First-principles data

| Compound | Space group | Functional | Absolute difference between the HSE06 mean linear thermal expansion coefficient from 300 to 1000 K and 5 × 10⁻⁶/K [ppm/°C] |
|---|---|---|---|
| LaYO₄ | Cm, no. 8 | derived from first-order quasi-harmonic phonons in HSE06 (with r2SCAN's k-mesh correction) | 5.83 |